We ran r2SCAN+rVV10 on ZnSe(110) [F-43m] with a FePt(001) [P4/mmm] overlayer (remark: this method failed a lab check: work of separation) and found that its W_sep is 1.95 J/m2.

When MnSb(10-10) [P6_3/mmc] with a Li(110) [Im-3m] overlayer, coincidence cell 2 is calculated with r2SCAN+rVV10, the W_sep is 1.87 J/m2, the shortest distance across the interface is 2.75 Å and the contact potential difference is -1.50 eV.

When Si(100) [Fd-3m] with a ZrS2(0001) [P-3m1] overlayer, coincidence cell 2 is calculated with r2SCAN+rVV10, the W_sep is 0.707 J/m2, the shortest distance across the interface is 2.21 Å and the interface dipole barrier is 0.530 eV.

We ran r2SCAN+rVV10 with HSE06 band edges on the Mg(10-10) [P6_3/mmc]/Cu2ZnGeS4(103) [I-42m] contact, coincidence cell 3 (remark: this method failed a lab check: a barrier's change between two metals on one substrate) and found that its electron barrier height is 0.383 eV and its hole barrier height is 1.28 eV.

When Si(110) [Fd-3m] with an YNiBi(110) [F-43m] overlayer is calculated with r2SCAN+rVV10, the W_sep is 2.06 J/m2, the shortest distance across the interface is 2.29 Å and the interface dipole barrier is -1.41 eV.

When Cs2PtC2(10-10) [P-3m1] with an Ag(111) [Fm-3m] overlayer is calculated with r2SCAN+rVV10, the shortest distance across the interface is 3.49 Å and the interface dipole barrier is 2.74 eV.

When I4/m Nb5Te4(100) on F-43m ZnTe(110) is calculated with r2SCAN+rVV10, the shortest distance across the interface is 3.01 Å and the interface dipole barrier is -0.0854 eV.

When Rb2PtC2(10-10) [P-3m1] with a SrWO4(001) [I4_1/a] overlayer is calculated with r2SCAN+rVV10, the W_sep is 0.227 J/m2, the shortest distance across the interface is 3.05 Å and the interface dipole barrier is 0.654 eV.

When the Ti3Al(0001) [P6_3/mmc]/SnWO4(010) [Pnna] contact is calculated with r2SCAN+rVV10 with HSE06 band edges (remark: this method failed a lab check: a barrier's change between two metals on one substrate), the electron barrier height is -0.00924 eV and the hole barrier height is 1.79 eV.

We ran r2SCAN with HSE06 band edges on AgCa on amorphous ZrO2 (remark: a learned potential made the glass; doubtful) and found that its hole barrier height is 4.34 eV.

We ran r2SCAN+rVV10 on ZrB2(10-11) [P6/mmm] with a TiN(100) [Fm-3m] overlayer and found that its W_sep is 2.33 J/m2, its shortest distance across the interface is 2.23 Å and its contact potential difference is -1.33 eV.

When Ge(110) [Fd-3m] with a LaCrO3(100) [Pnma] overlayer is calculated with r2SCAN+rVV10 with HSE06 band edges, the VBO (film − the substrate) is -2.84 eV and the CBO (film − the substrate) is 0.892 eV.